{"formula": "Si(110), with one H on each top Si atom", "case": "etch step (*Si)(*SiH)2SiBr + Br(g) → (*SiH)2SiBr2 + *Si• (Br• breaking the Si-Si back bond), 1.25 nm² cell", "xc": "r2SCAN+rVV10", "remark": "the etchant has already bound at the start; the saddle may be that of another motion", "zero-point correction to the activation barrier (from an intermediate) [eV]": 0.00}
{"formula": "RuAl", "sg": "Pm-3m", "case": "Y diffusing by the vacancy mechanism, substitutional on the Ru site, paired with V_Ru", "xc": "optB86b-vdW on r2SCAN geometries", "remark": "not checked against measurements; an upper bound; activation energies built on it missed their lab check", "migration barrier in all three dimensions [eV]": 2.06, "peak energy of the highest impurity–vacancy exchange step, measured from the most strongly bound impurity–vacancy pair [eV]": 1.12}
{"formula": "monoclinic HfO2", "sg": "P21/c", "case": "La on Hf's site next to Si on Hf's site, in its lowest form at each charge", "xc": "DD-r2SCAN", "remark": "not checked against measurements", "relaxation volume in charge state -1 with the Fermi level at the valence band maximum [Å³]": 14.0, "relaxation volume of the defect with charge -1, electron chemical potential at the CBM [Å³]": 12.7, "biaxial strain coefficient of the formation energy ((001) plane, tensile strain positive) in charge state -1, Fermi energy at the valence-band maximum [meV/%]": -168, "dE^f/dε under [100] uniaxial tension, charge state -1, E_F = E_V [meV/%]": -180}
{"formula": "subsurface B interstitial at the Si-terminated ZrSi2(021) surface", "case": "axes c < a < b, 1.6×10¹⁴ B atoms/cm², most stable site 2.58–5.16 Å deep", "xc": "rev-vdW-DF2", "remark": "this method missed its lab check on pure metals; metastable, as a structure with a displaced host atom lies lower", "boron absorption energy (gas reference: BH3 minus 3/2 H2, negative for exothermic uptake) [eV]": 0.79, "E − E(B on surface) [eV]": 1.56}